Calculated properties

amorphous InGaZnO4, Zn atom (bonded to 4 O; 3.21 Å from the defect) at an O vacancy holding one H (charge -1; as H on metal; the missing O was bonded to 3 In and 1 Zn; nearest metals Zn at 1.5 Å, Zn at 1.7 Å, Zn at 1.8 Å, Zn at 2.4 Å and Zn at 3.2 Å); r2SCAN (remark: such values missed their lab check; a learned potential made the glass; metals trap two of the electrons, and in HSE06 such forms are almost never as stable as charge +1; includes a lasting rearrangement of the glass); C_Q(⁶⁷Zn) 21.0 MHz; electric field gradient asymmetry parameter 0.37
methylated a-SiO2 (SiOCH model) with 2.8 Si-CH3 and 1.4 OH per nm², reaction O-H* + HfCl4 → O-HfCl3* + HCl, at a gas pressure of 10 Pa, in a 1.45 nm² simulation cell; transition-state theory on rev-vdW-DF2//r²SCAN+rVV10 (remark: this method missed its lab check on sticking probabilities; one patch of a glass that a learned potential made; the slab may have a lower form); Arrhenius activation energy of the reaction from the adsorbed state at 250 °C 0.46 eV; log10 k_fwd (k_fwd in s⁻¹, adsorbed reactant) at 250 °C 8.0; log10 of the rate constant of the reverse reaction in s⁻¹ at 250 °C 9.3; log10 of the reaction probability per surface collision at 250 °C -2.0
ZrO2 (Pca2_1, no. 29), Sn substitutional on Zr; r²SCAN with HSE06 band edges (remark: the host's gap may be too narrow; the carriers probably lie mostly on the host's atoms); ε(0/2-) − E_v 4.35 eV; E_c − ε(0/2-) 1.15 eV
MgO (Fm-3m, no. 225), F substitutional on O, charge +1, atom: O with 6 Mg at 2.08 to 2.14 Å, 2.9 Å from the defect; r2SCAN; ground-state Bader charge of O -1.66 e; Bader charge difference Δq of O (defective minus pristine crystal) 0.01 e
Br/Si(111), reaction H(g) + Br* → HBr(g) (abstraction by a radical) at a surface Si atom, cell cross-section 1.15 nm² parallel to the surface; r²SCAN+rVV10 (remark: this method missed its lab check on barriers); overall energy barrier including desorption (largest rise from any state to a later one) 0.30 eV
amorphous Al2O3 surface bearing 7.2 OH groups per nm², reaction HfCp2Me2 → Hf(C5H5)2Me* + Me* (HfCp2Me2 = bis(cyclopentadienyl)dimethylhafnium), at a gas pressure of 10 Pa, in a 1.11 nm² simulation cell; transition-state theory on ωB97M-V//r²SCAN+rVV10 (remark: r2SCAN+rVV10 missed its lab check on sticking probabilities; includes a surface proton's move; one patch of a glass that a learned potential made; other bonds change too; the product can fall back, so it assumes a further step that takes 1 s; the slab has a lower form; with estimated vibrations); base-10 logarithm of the per-site net rate in s⁻¹ at 150 °C, assuming no competing reactions -5.0; base-10 logarithm of the per-site net rate in s⁻¹ at 250 °C, assuming no competing reactions -4.6; base-10 logarithm of the per-site net rate in s⁻¹ at 350 °C, assuming no competing reactions -4.3; base-10 logarithm of the per-site net rate in s⁻¹ at 450 °C, assuming no competing reactions -5.0
copper (110) surface, bare before adsorption, with 22.3 × 10¹⁴ F atoms/cm² adsorbed, removal of one surface atom as CuF2(g), simulation cell with a 0.72 nm² cross-section parallel to the surface; rev-vdW-DF2//r²SCAN+rVV10 (remark: not checked against measurements; a rebuilt layer, which a real surface needn't reach; an upper bound); energy of removal at the most favourable site found, using surface ligands where any are needed 2.05 eV
F atom elimination from BHF upon gas-phase electron capture to leave the BH⁻ anion; ωB97M-V//ωB97X-D3(BJ) (remark: not checked against measurements); thermodynamic threshold energy at 0 K 6.15 eV
amorphous oxide with a metal composition of In:Ga:Zn = 2:1:1, O atom (bonded to 2 In and 1 Ga; 2.73 Å from the defect) at interstitial H (charge -1; as H on metal; nearest metals Ga at 1.6 Å, In at 2.1 Å, Ga at 2.9 Å, Ga at 3.3 Å and Ga at 3.7 Å); r2SCAN (remark: such values missed their lab check; a learned potential made the glass; usually not the lowest form at this charge; includes a lasting rearrangement of the glass); C_Q (e²qQ/h) of ¹⁷O 5.27 MHz; electric field gradient asymmetry parameter 0.47
adsorbate-free Mo(110), C atom (bonded to 3 H and C; one of 2 alike) of intact adsorbed SiMe3(NEt2), θ = 0.89 nm⁻²; r²SCAN on r²SCAN+rVV10 geometries; Bader charge on C in the ground state 0.01 e; initial-state C 1s CLS range over like atoms (max − min) 0.08 eV
gaseous MnOF, name: fluorooxomanganese; binary-encounter-Bethe (BEB) theory on Hartree-Fock orbitals with an ωB97M-V threshold (remark: not checked against measurements; its ionization threshold is unsure; Hartree-Fock's electronic state may differ from DFT's; spin-contaminated); peak electron-impact total ionization cross section (TICS) 5.38 Å²; incident electron energy at maximum ionization cross section 112 eV
amorphous In-Ga-Zn oxide (In:Ga:Zn = 2:1:2), In atom (with a share of the trapped electrons; neighbours O at 2.17, 2.17, 2.37, 2.47 and 2.56 Å; nearest metal In at 2.79 Å; 3.9 Å from the defect) at an O vacancy holding one H (charge -1; as H on metal; the missing O was bonded to 1 In, 1 Ga and 1 Zn; nearest metals Ga at 1.9 Å, Zn at 1.9 Å, In at 2.2 Å, In at 3.5 Å and Ga at 3.5 Å); LAK on r²SCAN geometries (remark: such values missed their lab check, which had only other elements; a learned potential made the glass; it may ionize in a larger cell; metals trap two of the electrons, and in HSE06 such forms are almost never as stable as charge +1); ¹¹⁵In C_Q -354 MHz; electric field gradient asymmetry parameter 0.59
elementary step SiClN(C(CH3)(NCH3))(CH3)* → SiCl* + Me-amd* on CsCl-structured RuSi(110) with mixed Ru/Si termination, Me-amd: N,N'-dimethylacetamidinate; r²SCAN+rVV10//rev-vdW-DF2 (remark: not checked against measurements); reaction energy for separately adsorbed reactants and products 0.21 eV
CH3CCH3* + O* → CH3CCH2* + OH* on W(110); harmonic transition-state theory on r²SCAN+rVV10//rev-vdW-DF2 (remark: the same calculation in rev-vdW-DF2 missed its lab check on barriers); log10 of the forward rate constant in site⁻¹ s⁻¹ at 200 °C and unit coverages 0.2; log10 of the forward rate constant in site⁻¹ s⁻¹ at 300 °C and unit coverages 2.5; log10 of the forward rate constant in site⁻¹ s⁻¹ at 400 °C and unit coverages 4.0; log₁₀(k_−1/s⁻¹), reverse step, per site with θ = 1 for each reacting adsorbate, T = 300 °C 3.5
Al(CH3)(ads) → Al(ads) + CH3(ads) on Rh(211); optB88-vdW//rev-vdW-DF2 (remark: this method puts whole depositions too far uphill); reaction energy for separately adsorbed reactants and products -0.02 eV
the reaction SiCl2CH3* → SiClCH3* + Cl* on Si-terminated NiSi2(111); harmonic transition-state theory on r²SCAN+rVV10//rev-vdW-DF2 (remark: the same calculation in rev-vdW-DF2 missed its lab check on barriers); log10(k_f/s⁻¹) at 200 °C 1.6; log10(k_f/s⁻¹) at 300 °C 3.5; log10(k_f/s⁻¹) at 400 °C 4.8; log₁₀(k_−1/s⁻¹), reverse step, per site with θ = 1 for each reacting adsorbate, T = 300 °C 4.6
gaseous WF5(NCO)⁺, doublet, cation of: pentafluoro(isocyanato)tungsten; ωB97X-D3(BJ); maximum Hirshfeld spin population on a single F atom 0.02; Hirshfeld spin population on the isocyanato ligand 0.96
clean Si-Co-Si trilayer-terminated CoSi2(111), F atom (bonded to Si of the surface; one of 3 alike) of reacted NF3 (split into N (on Co and Si) and 3 × F (on Si)), θ = 0.91 nm⁻²; RPBE ΔSCF on r²SCAN+rVV10 geometries (remark: not checked against measurements; other products may be lower); F 1s binding energy shift relative to F bonded to N in gas-phase NF3 (work function of the adsorbate-free surface added) -4.73 eV
gas-phase dissociation MoCp(CO)2⁺ → MoCp(CO)⁺ + CO; ωB97M-V//ωB97X-D3(BJ) (remark: not checked against measurements; far from the other functionals; a ground state's spin is unsure); ΔE of dissociation at 0 K 1.52 eV
SiH4 adsorbed on amorphous Si3N4 (F: 4.3 nm⁻², NH: 4.3 nm⁻²), molecular adsorption, coverage 0.86 nm⁻²; r²SCAN+rVV10 (remark: not checked against measurements; one small patch, and a learned potential made the glass; the surface is metastable, as it has a lower form); energy of adsorption, negative when adsorption is favorable -0.28 eV
Au adsorbed on free-standing monolayer 1T-ZrS2; HSE06 (remark: such sites, shapes and spins missed their lab check); z(Au) − z(outer atomic plane), charge state q = -1 0.53 Å; Q_B(Au) at q = -1 -0.10 e
addition reaction MoOCl4 + BCl3 → Mo(BCl2O)Cl5 in the gas phase; transition-state theory with Eckart tunneling on r²SCAN-D4//ωB97X-D3(BJ) (remark: not checked against measurements; may be far slower at low pressure); log₁₀ of the second-order rate constant (cm³ molecule⁻¹ s⁻¹) in the infinite-pressure limit at 100 °C -22.1; log₁₀ of the second-order rate constant (cm³ molecule⁻¹ s⁻¹) in the infinite-pressure limit at 200 °C -20.6; log₁₀ of the second-order rate constant (cm³ molecule⁻¹ s⁻¹) in the infinite-pressure limit at 300 °C -19.6; log₁₀ of the second-order rate constant (cm³ molecule⁻¹ s⁻¹) in the infinite-pressure limit at 400 °C -18.9
one Rh atom on free-standing monolayer 1T-ZrS2 with one S vacancy in the upper face; HSE06+rVV10 on r²SCAN+rVV10 geometries (remark: not checked against measurements); top-to-bottom penetration barrier (E_b) from the as-landed adsorbed state 0.98 eV; ΔE‡ for upward passage through the sheet, relative to the landing site on the lower face 1.75 eV
Ru (hcp) bicrystal with a (10-12) symmetric tilt boundary, rotation axis [1-210]; RPBE (remark: the same calculation in r2SCAN missed its lab check); E_GB 0.877 J/m^2
single gas-phase pair of neutral Al and As atoms, lowest potential curve found, separated-atom asymptote set to zero; scalar-relativistic LDA (remark: not checked against measurements); pair potential V(r) at r = 1.1 Å 43.65 eV; pair potential V(r) at r = 1.2 Å 28.77 eV; pair potential V(r) at r = 1.3 Å 18.59 eV; pair potential V(r) at r = 1.4 Å 11.44 eV; pair potential V(r) at r = 1.5 Å 6.430 eV; pair potential V(r) at r = 1.6 Å 2.967 eV
a shorted capacitor of wurtzite Al0.67Sc0.33N (0001) between Si-ended CoSi2(111) electrodes, 8 cation planes thick, ordered alloy with zigzag chains of the rarer cation, fluorite-type CoSi2 strained to fit the film, abrupt single-domain model; RPBE on r²SCAN+rVV10 geometries (remark: not checked against measurements; an electrode reconstructed); through-thickness electric field in the film (positive along P, negative against it) 0.9 MV/cm
body-centered cubic Tl, r2SCAN-relaxed structure; PBEsol + Boltzmann transport with a constant mean free path (remark: not checked against measurements; the lattice has imaginary phonons at 295 K in one or more functionals); relative resistivity change in a transverse magnetic field (orbital effect, averaged over three axes, B times mean free path of 100 T nm) 0.81 %; relative resistivity change in a transverse magnetic field (orbital effect, averaged over three axes, B times mean free path of 1000 T nm) 21 %; longitudinal orbital magnetoresistance Δρ/ρ at Bℓ = 100 T nm, averaged over three axes 0.66 %; longitudinal orbital magnetoresistance Δρ/ρ at Bℓ = 1000 T nm, averaged over three axes 11 %
bare (0001) surface of hexagonal La2O3, reaction La(hfac)3* + 3 H* (on O) → La vacancy holding 3 H + La(hfac)3(g) at a top La atom (originally bonded to 6 O), simulation cell with a 1.20 nm² cross-section parallel to the surface; RPBE//r²SCAN+rVV10 (remark: not checked against measurements; a state may be metastable; crowded by its periodic images); energy change on desorption of the etch product -1.20 eV
oxidative attack of H2O2 on the In–P bond of the In(OH)2(H2O)–PH2 cluster model of InP in water, 3 additional explicit water molecules, 1 M etchant, stepwise oxidation; PBE0-D3(BJ)/SMD//B3LYP-D4 (remark: this method missed its lab check; the metal has fewer neighbors than in many solids, so may react far more easily than its film; the metal may hold too few waters; ωB97M-V's barriers on metals are below measured ones); Δ‡G at 25 °C (greatest increase from the reactants or any preceding local minimum) 109.5 kJ/mol; decadic logarithm of the Eyring–Polanyi rate per bond in s⁻¹ at 25 °C with etchant at 1 mol dm⁻³ -6.4
In2O3 (amorphous), O atom (neighbours In at 2.07 Å (which has 4 O), In at 2.13 Å (4 O), In at 2.26 Å (5 O), In at 2.29 Å (5 O); 3.95 Å from the defect) at an O vacancy (charge +2; the missing O was bonded to 4 In; nearest metals In at 2.2 Å, In at 2.3 Å, In at 2.3 Å, In at 2.7 Å and In at 3.6 Å); r²SCAN ΔSCF (remark: not checked against measurements; a learned potential made the glass; includes a lasting rearrangement of the glass; without the cell's charged background, about 0.2 eV higher per unit of positive charge); oxygen 1s core-level binding energy minus its mean value in the film without defects 1.05 eV
C (Fd-3m), As on C's site next to interstitial C, charge 0, Cs symmetry, atom: the defect's C, with 3 C and 1 As as neighbours; r2SCAN (remark: the defect's name may not fit its relaxed structure; the defect has a further local mode, which wasn't calculated); on-site force constant along the stiffest axis (all other atoms fixed) 89.0 eV/Å²; self-force constant along the middle principal axis with the rest of the lattice frozen 57.7 eV/Å²; self-force constant along the softest principal axis with the rest of the lattice frozen 33.7 eV/Å²
the aqueous oxidation of the Ge-Si bond of Ge(OH)2F-SiH3 (a cluster model of SiGe) by peracetic acid, 3 further explicit waters, etchant at 1 mol/L, multistep oxidation; PBE0-D3(BJ)/SMD//B3LYP-D4 (remark: this method missed its lab check); Gibbs free energy of the reactant complex relative to the separated reactants at 25 °C 17.8 kJ/mol; Gibbs free energy change for forming the intermediate adduct from the separated reactants at 25 °C 37.8 kJ/mol; Gibbs free energy of TS2 (Si–O bond formation, Ge–Si and O–O bond cleavage, H transfer) relative to the separated reactants at 25 °C 72.4 kJ/mol; Gibbs energy ΔG of the post-reactive complex relative to the reactants at infinite separation (25 °C) -409.2 kJ/mol